Computed values

- Hf4Mn2In5 (space group Pbam, orthorhombic): r²SCAN calculated density 10.34 g/cm³, signed distance to the hull of all other phases (positive above) 88 meV atom⁻¹, cohesive energy per atom 4.14 eV atom⁻¹, electronic density of states at the Fermi level N(EF) 0.51 per eV per atom
- Y16Hf15SiO56 (space group R-3m, rhombohedral): r²SCAN calculated density 7.40 g/cm³, signed distance to the hull of all other phases (positive above) 44 meV atom⁻¹, cohesive energy per atom 7.50 eV atom⁻¹